LaTaO4 in Pca21 / r2SCAN meta-GGA / bulk modulus: 142 GPa
Ge6W8Mo3As6Te6Se2S14 in P3 / HSE06 hybrid DFT / computed E_g (direct): 0.83 eV
ZnGaON in Pmc21 / r2SCAN meta-GGA / lattice contribution to the thermal conductivity along a at room temperature (Boltzmann transport, r2SCAN functional): 43.23 W m⁻¹ K⁻¹ / component of the lattice thermal conductivity tensor along b at room temperature (DFT-r2SCAN, BTE): 32.28 W m⁻¹ K⁻¹ / κ_L along c at room temperature (r2SCAN-BTE): 39.21 W m⁻¹ K⁻¹ / κ-weighted median phonon MFP (r2SCAN, BTE, 300 K): 218.8 nm / directionally averaged lattice thermal conductivity κ_l at room temperature for a monoisotopic composition (Peierls–Boltzmann equation, r2SCAN): 39.95 W m⁻¹ K⁻¹ / proportion of heat-carrying phonon scattering due to four-phonon interactions in an r2SCAN BTE calculation at room temperature: 6.9 %
La2YC2 in P-3m1, spin-orbit: if heavy / r2SCAN meta-GGA / phonon-limited resistivity at room temperature along the most conductive direction (r2SCAN, with any spin-orbit correction): 44.56 μΩ-cm / resistivity anisotropy ρ_max/ρ_min (r2SCAN, with any spin-orbit correction): 2.30 / ρ_ph(77 K) from Ziman's formula (r2SCAN, with any SOC correction): 6.05 μΩ-cm / phonon-limited TCR at room temperature (r2SCAN, including any SOC correction): 0.414 % per K / r2SCAN Drude scattering time τ of electrons at room temperature, including any SOC correction: 16.4 fs / plasma frequency (r2SCAN, with any SOC correction): 2.33 eV